Calculated properties

O6 Si2 Zr1 (#21), with the lattice vectors of GeSi2O6 by mBJ => calculated bandgap energy 6.52 eV